DFT results

Task: estimate the r2SCAN+rVV10 result for the reaction RuO4 → RuO4* (in which the surface's Si-N bond parts) on a-Si3N4 slab terminated by NH2 (4.3 nm⁻²) and NH (4.3 nm⁻²) (lateral cell area: 1.16 nm²) (remark: this method missed its lab check on barriers; an electron probably moves on adsorption; an unconfirmed saddle; its edge-sharing tetrahedra may be unusually reactive; its electronic state is in doubt; one patch of a glass that a learned potential made; the slab has a lower form).
Answer: energy barrier with respect to the adsorbed state 1.43 eV

Task: estimate the rev-vdW-DF2 result for RuO4 adsorbed on Ru/Si-terminated CsCl-type RuSi(110) (remark: this method missed its lab check).
Answer: energy of adsorption (negative = exothermic) -4.74 eV and formation energy E_f with respect to solid ruthenium and gaseous H2O and H2 1.66 eV

Task: estimate the DFT-LDA result for TiO2 in the anatase structure with Ti-site substitution of 5 Hf per 8 f.u. (single SQS, zero stress, space group P2, ideal anatase axes with a ≤ b) (remark: the same calculation in r2SCAN+rVV10 missed its lab check).
Answer: soft-mode wavenumber along a 245 1/cm, frequency of the b-polarised soft phonon 245 1/cm, frequency of the c-polarised soft phonon 317 1/cm, soft-mode fraction of the ionic dielectric constant along a 0.16, relative weight of the soft mode in the phonon part of the permittivity (E ∥ b) 0.16 and fractional soft-mode contribution to ε_ion along c 0.41

Q: What does r2SCAN meta-GGA give for an In atom (bonded to 5 O; 2.59 Å from the defect) at interstitial H (charge -1; as a hydroxyl; nearest metals Zn at 2.4 Å, Zn at 2.5 Å, In at 2.5 Å, In at 2.6 Å and In at 2.7 Å) in amorphous In-Zn oxide (In:Zn = 1:1) (remark: not checked against measurements; a learned potential made the glass; it may ionize in a larger cell; metals trap two of the electrons, and in HSE06 such forms are almost never as stable as charge +1; includes a lasting rearrangement of the glass; without the cell's charged background, about 0.2 eV higher per unit of positive charge; with the core hole its sign may differ)?
A: The initial-state indium 1s core-electron binding energy minus its mean value in the film without defects is -0.12 eV and the initial-state In 1s core-level shift (CLS) from the same atom's binding energy in the pristine structure is -0.14 eV.

Task: estimate the B2GP-PLYP-D3(BJ)//ωB97X-D3(BJ) result for the EI fragmentation Mg(SiH3)Cl + e⁻ → [SiH3]⁺ + MgCl + 2e⁻ (gas phase) (remark: not checked against measurements).
Answer: thermochemical threshold E_th(0 K) 10.48 eV

Q: What does GGA-PBEsol give for the band of the antisymmetric C-H stretch of CH3 bonded to Si (6 modes per cell) at the reacting site after the step SiMe3(NMe2) → SiMe3* + NMe2* on pristine Si(100) in the p(2×2) asymmetric-dimer structure (lateral cell size 1.2 nm²) (remark: the product may have lower forms)?
A: The intensity-weighted mean harmonic frequency is 3025 1/cm.

Task: estimate the r2SCAN+rVV10 result for the Ruddlesden–Popper (RP) compound Ba3Hf2O7 ((001)-oriented film under 0% biaxial strain, space group I4/mmm) (remark: not checked against measurements).
Answer: deformation energy vs. the unstressed lattice 0.1 meV per formula unit and ⟨σ_∥⟩ (tension positive) 0.0 GPa

Task: estimate the RPBE result for a near-interface Si dangling bond backed by three Si, HfSiO4 on Si(001) (0.6 Å into the Si from interface 1, the upper (001) face of Si against HfSiO4, total charge 0, reaction: Si• + H2 → Si-H + H) (remark: one path at one site in one model; the released atom ends up bonded, not free; the products have a lower arrangement; the same calculation in HSE06 missed its lab check).
Answer: ΔE_FS vs. DB⁰ + H2(g) 1.46 eV

Task: estimate the ωB97M-V//ωB97X-D3(BJ) result for the SnCl3 + Cl⁺ dissociation channel of isolated SnCl4⁺ (remark: not checked against measurements).
Answer: dissociation energy at 0 K 5.28 eV

Q: What does HSE06 on r2SCAN geometries give for an O atom (bonded to 2 In and 1 Zn at 1.92 to 2.08 Å) in amorphous InGaZnO_x (In/Ga/Zn molar ratio 2/1/3) (quenched, defect-free, sample ID 2) (remark: such values missed their lab check; a learned potential made the glass)?
A: The ¹⁷O quadrupole coupling constant (C_Q) is 5.34 MHz.

Q: What does ωB97M-V/SMD//B3LYP-D4 give for the aqueous reaction Si(OH)3-N(SiH3)2 + F⁻ (Si–N cleavage, SiN_x cluster model) (associative alternative to the lowest reaction path identified, at 1 M etchant with 3 more explicit waters) (remark: this method missed its lab check; ωB97M-V's Si-N barriers are far below those from measured etch rates)?
A: The Gibbs free energy of activation ΔG‡ at 25 °C for the greatest climb from the reactants or any previously reached minimum is 85.7 kJ mol⁻¹.

Q: What does LAK on r2SCAN geometries give for an O atom (bonded to 1 In and 2 Ga at 1.82 to 2.18 Å) in amorphous InGaZnO_x (In/Ga/Zn molar ratio 2/3/1) (quenched, defect-free, sample ID 2) (remark: such values missed their lab check; a learned potential made the glass)?
A: The ¹⁷O quadrupole coupling constant (C_Q) is 4.72 MHz.

Task: estimate the BEEF-vdW on rescaled rev-vdW-DF2 geometries result for an interstitial C atom beneath the Ru(0001) surface (1.7 C atoms/nm², lowest-energy site 2.15–4.3 Å below the surface) (remark: the same calculation in rev-vdW-DF2 missed its lab check on pure metals).
Answer: absorption energy E_abs (C from gaseous CH4 minus 2 H2, negative values exothermic) 2.88 eV and E − E(C on surface) 1.63 eV

Task: estimate the ωB97M-V//ωB97X-D3(BJ) result for the gas-phase protolysis WOF4 + N2H4 → WO(NH2NH)F3 + HF.
Answer: κ_Eckart (highest TS, 100 °C) 1, κ_Eckart (highest TS, 200 °C) 1, κ_Eckart (highest TS, 300 °C) 1 and κ_Eckart (highest TS, 400 °C) 1

Task: estimate the GGA-PBEsol result for cleavage fracture on a (110) plane decorated with Cu_Fe substitutional defects in Fe [Im-3m, #229] (Cu areal density 4.55 nm⁻², i.e. 1 per 4 in-plane primitive cells, uncharged cell, interlayer spacing 1.97 Å at the cut) (remark: this method missed its lab check).
Answer: change in relaxed work of separation per Cu atom (bulk-to-surface segregation energy, negative if embrittling) -0.69 eV and relative shift of the relaxed separation work from the pure-crystal value -8.6 %

Task: estimate the transition-state theory on rev-vdW-DF2//r2SCAN+rVV10 result for MoO2Cl2 adsorbed on a full inhibitor layer of trichloro(propyl)silane (bound by Si(nPr)Cl3 → SiC3H7Cl2* + Cl*; 1.7 per nm²), less one molecule per cell, on clean TiN(100) (lateral cell area: 1.78 nm²) (remark: not checked against measurements; its electronic state is in doubt; with estimated vibrations).
Answer: activation energy for molecular desorption from the Arrhenius equation at 400 °C 3.59 eV, log10 of the rate coefficient for molecular desorption in s⁻¹ at 250 °C -15.5, log10 of the rate coefficient for molecular desorption in s⁻¹ at 400 °C -7.8 and log10 of the rate coefficient for molecular desorption in s⁻¹ at 550 °C -2.9

Q: What does PBE0-D3(BJ) give for the gas-phase reaction Mg(iPr-amd)2 + NH3 → Mg(NH2)(iPr-amd) + HiPr-amd (iPr-amd: N,N'-diisopropylacetamidinato) (remark: not checked against measurements; the saddle lies below the separated products; the reactants first form a complex; the barrier from the reactants' complex may be much higher)?
A: The enthalpy of activation at 298 K (one step, relative to separated reactants) is -20.4 kJ mol⁻¹ and the single-step activation entropy from isolated reactants at T = 298 K, p = 1 bar is -169 J/(mol K).

Q: What does LAK on r2SCAN geometries give for an O atom (bonded to 2 In and 1 Ga; 1.73 Å from the defect) at an O vacancy holding two H (charge +2; as one H on metal and a hydroxyl; the missing O was bonded to 2 In and 1 Zn; nearest metals In at 2.0 Å, In at 2.1 Å, Zn at 2.3 Å, In at 3.2 Å and Zn at 3.3 Å) in amorphous InGaZnO_x (In/Ga/Zn molar ratio 5/1/3) (remark: such values missed their lab check; a learned potential made the glass)?
A: The ¹⁷O quadrupole coupling constant (C_Q) is 3.00 MHz.

Task: estimate the a mean-field microkinetic model on rev-vdW-DF2 (worse than guessing on published processes) result for thermal ALD of NiSi2 on Si-terminated NiSi2(111) from NiCp(NO), then Si2Cl6, then H2 (doses: 10 Pa for 2 s then 100 Pa for 10 s then 100 Pa for 10 s, with 5 s purges) (remark: this model missed its lab check; growth from the precursor alone may be false; the model has no sink for the precursor's carbon, so any that stays limits growth; some by-products' volatility is assumed; saturation is unsure, as dense layers rebuild the surface; no growth of NiSi2, with solid Si3N4 favoured; that may be false, as this functional puts deposition too far uphill; not yet steady).
Answer: net Ni gain per ALD cycle at a substrate temperature of 200 °C 0.010 atoms/nm² and net Si gain per ALD cycle at a substrate temperature of 200 °C 0.011 atoms/nm²

Q: What does transition-state theory on ωB97M-V//r2SCAN+rVV10 with a CCSD(T) cluster correction give for the reaction O-SiH2(NEt2)* → O-SiH3* + EtN=CHMe (β-hydride elimination; following O-H* + SiH2(NEt2)2 → O-SiH2(NEt2)* + HNEt2; the grafted Si is bonded to one O of the surface) on amorphous SiO2 with 4.1 OH/nm² (1.45 nm² slab cell) (remark: not checked against measurements; one patch of a glass that a learned potential made)?
A: The log k (base 10, s⁻¹), 100 °C is -26.0, the log k (base 10, s⁻¹), 200 °C is -17.8, the log k (base 10, s⁻¹), 300 °C is -12.4 and the log k (base 10, s⁻¹), 400 °C is -8.7.

Task: estimate the HSE06 + transition-state theory with r2SCAN prefactors result for amorphous indium gallium oxide (In:Ga = 3:1 in atomic ratio) with interstitial hydrogen (site average) (remark: a learned potential made the glass; not checked against measurements; in r2SCAN it would probably ionise first at some sites).
Answer: log10 of the hop rate (s⁻¹) for the lowest-barrier H jump between metal atoms, charge state -1, 100 °C 3.2, log10 of the hop rate (s⁻¹) for the lowest-barrier H jump between metal atoms, charge state -1, 250 °C 6.0 and log10 of the hop rate (s⁻¹) for the lowest-barrier H jump between metal atoms, charge state -1, 400 °C 7.5

Task: estimate the PBEsol + harmonic transition-state theory on rescaled r2SCAN geometries and vibrations result for migration of the hydrogen interstitial in IrSi [Pnma, #62] (direction of most rapid transport [010], excluding tunnelling effects) (remark: not checked against measurements).
Answer: common logarithm of the diffusion constant in m² s⁻¹ at 100 °C -12.9, common logarithm of the diffusion constant in m² s⁻¹ at 400 °C -10.0, common logarithm of the diffusion constant in m² s⁻¹ at 800 °C -8.7, activation energy for diffusion from the Arrhenius slope at 400 °C 0.47 eV and log10 of the diffusion pre-exponential factor D_0 (m²/s) at 400 °C -6.5

Q: What does r2SCAN meta-GGA give for an O atom (bonded to 3 Ga; 3.35 Å from the defect) at an O vacancy (charge +2; the missing O was bonded to 3 Ga; nearest metals Ga at 2.0 Å, Ga at 2.1 Å, Ga at 2.2 Å, Ga at 2.9 Å and Ga at 3.5 Å) in amorphous InGaZnO_x (In/Ga/Zn molar ratio 1/4/1) (remark: such values missed their lab check; a learned potential made the glass; includes a lasting rearrangement of the glass)?
A: The ¹⁷O quadrupole coupling constant (C_Q) is 3.95 MHz and the asymmetry parameter η of the electric field gradient tensor is 0.40.

Task: estimate the r2SCAN meta-GGA result for Ti at the coincidence-type interphase boundary between (111)-oriented Cu and (0001)-oriented, Ta-terminated trigonal Ta2N (area per solute 0.72 nm², supercell with 13:9 surface cells, rotation angle 13.9°, in-plane strains in Ta2N of -1.2% and -1.2%) (remark: this method missed its lab check; an idealized interface, with no sites tried inside the Ta2N; the conductor would break within itself first).
Answer: Rice-Wang change in work of separation per solute atom, solute on the Cu fracture surface (negative if embrittling) 0.22 eV and change in ideal work of separation per area, solute remaining on the Cu surface 0.05 J m⁻²

Q: What does HSE06 hybrid DFT give for interstitial H near the interface of amorphous Al2O3 on bixbyite In2O3(001) (4.9 Å into the amorphous Al2O3 from interface 2, bonded to 1 O at charge +1, bonded to 2 Al at charge -1, Fermi level at the VBM of bixbyite In2O3, against H2 molecules) (remark: one site in one model; not checked against measurements)?
A: The E_form(q = +1) is -3.07 eV, the E_form(q = 0) is 2.42 eV and the E_form(q = -1) is 4.87 eV.

Task: estimate the r2SCAN on r2SCAN+rVV10 geometries result for a surface Al atom (bonded to F and 3 N; 1.7 Å below the adsorbate-free surface's top heavy atom; one of 2 alike) beside intact adsorbed HfCl4 on AlN(0001), with three F for every four top Al atoms (coverage 1.00 per nm²) (remark: the slab has an unscreened polarization field; a bond of the surface opens).
Answer: atoms-in-molecules (AIM) charge on Al in the ground state 2.43 e, Al Bader charge (core-hole state, incl. hole charge) 2.77 e and range of initial-state Al 2p3/2 core-level shifts among like atoms (max − min) 0.54 eV

Q: What does r2SCAN + harmonic transition-state theory give for an O vacancy near the interface of HfO2/SiO2 on Si0.75Ge0.25(001) strained to Si (0.7 Å into the amorphous SiO2 from interface 1, the upper (001) face of Si0.75Ge0.25 against SiO2, total charge +1, reaction: among the atoms of Si-H-Si, a step that breaks Si-H and forms Si-Si and O-H) (remark: one path at one site in one model; a more direct path may be much lower; only H's modes are counted; no tunnelling; not checked against measurements)?
A: The forward-rate isotope ratio, H over D, at T = 125 °C is 1.8 and the forward-rate isotope ratio, H over D, at T = 400 °C is 1.6.

Task: estimate the r2SCAN with a full core hole result for an O atom (neighbours Ga at 1.87 Å (which has 4 O), Zn at 1.93 Å (4 O), In at 2.08 Å (5 O); 2.76 Å from the defect) at an O vacancy (charge +2; the missing O was bonded to 2 In and 1 Zn; nearest metals Zn at 2.0 Å, In at 2.1 Å, In at 2.3 Å, Zn at 2.7 Å and Zn at 3.1 Å) in amorphous InGaZnO4 (1 eV broadening, energy scale calibrated to ZnO's measured peak) (remark: such values missed their lab check; a learned potential made the glass).
Answer: photon energy at which the O K-edge absorption cross section first reaches 0.25 Mb 532.00 eV, intensity-weighted mean energy of the O K-edge absorption (528–548 eV) 538.50 eV, photon energy of the 1st of 3 absorption maxima at the oxygen K edge 533.8 eV, energy of the 2nd of 3 maxima in the oxygen K-edge X-ray absorption spectrum 536.2 eV and photon energy at the 3rd of 3 O K-edge absorption maxima 545.6 eV

Task: estimate the HSE06 hybrid DFT result for the B_Mg–B_Mg center in MgO (energetically preferred configuration in each charge state) (remark: the supercell may bias an open shell's anisotropy; not checked against measurements).
Answer: lowest principal value of the elastic dipole tensor for q = -1, E_F = E_VBM (positive = expansive) -3.6 eV, intermediate principal value of the elastic dipole tensor (positive = expansive) for charge state -1, Fermi level at the VBM 13.6 eV and largest principal value of the elastic dipole tensor in charge state -1 with the Fermi level at the VBM (positive for lattice expansion) 24.0 eV

Q: What does scalar-relativistic ωB97M-V give for a free pair of neutral beryllium and silicon atoms (lowest state found, E(AB) − E(A) − E(B)) (remark: not checked against measurements)?
A: The energy relative to the separated atoms at R = 0.25 Å is 931.0 eV, the energy relative to the separated atoms at R = 0.3 Å is 659.5 eV, the energy relative to the separated atoms at R = 0.35 Å is 475.3 eV, the energy relative to the separated atoms at R = 0.4 Å is 346.6 eV, the energy relative to the separated atoms at R = 0.45 Å is 255.9 eV and the energy relative to the separated atoms at R = 0.5 Å is 191.4 eV.

Q: What does RPBE on r2SCAN geometries give for Ni solute in Ta2N [P-31m, #162] (Δμ_i ≤ 0 and vacancy E_f ≥ 0 as the only bounds on the rich limits, no limits from other compounds) (remark: not checked against measurements)?
A: The equilibrium interstitial diffusion activation energy Q in the Ta-rich limit, measured from its lowest-energy site is 3.20 eV and the equilibrium interstitial diffusion activation energy Q in the N-rich limit, measured from its lowest-energy site is 4.38 eV.

Task: estimate the DD-r2SCAN result for Rh on Zr's site in monoclinic ZrO2 [P21/c] (net spin 2 μB at charge +1 and 1 μB at charge 0) (remark: the host also self-traps holes; such values missed their lab check).
Answer: luminescence band width at 0 K for capture of a hole by the defect with charge 0 0.44 eV